Compound & Symmetry & Functional & Result \\
\hline
CuCoF$_{6}$ & #87 & r2SCAN+U & magnetic moment 0.25 μB per atom \\
Ba2Fe2O5 & Ama2 & r2SCAN+U & calculated smallest valence-to-conduction band separation at the same k-point 2.12 eV \\
Fe$_{2}$SnS$_{4}$ & #65 & DFT-r2SCAN & magnetic moment 0.00 μB per atom \\
MoP$_{3}$S$_{2}$ & #164 & r2SCAN, of the electrons alone, at long wavelengths & refractive index (RI) 3.308; birefringence Δn 1.165 \\